First-principles data

Task: estimate the r2SCAN on r2SCAN+rVV10 geometries result for a surface W atom (bonded to H and 10 W, and to 2 C of the adsorbate; 0.1 Å above the adsorbate-free surface's top heavy atom) beside reacted SiH2(NEt2)2 (split into C8H21N2Si (on W) and H (on W)) on W(110) (clean surface) (surface coverage 0.67 nm⁻²) (remark: other products may be lower).
Answer: Bader atomic charge q(W) in the electronic ground state 0.21 e and Bader charge of W with the core hole (hole charge included) -0.36 e